First-principles data

PBEsol+SOC gives cubic TiCo (Pm-3m, cubic) an electronic density of states near the Fermi level (within about 0.2 eV) of 1.171 states/eV per atom, a maximum local spin moment of 0.700 μ_B and a maximum absolute local orbital moment of 0.026 μ_B.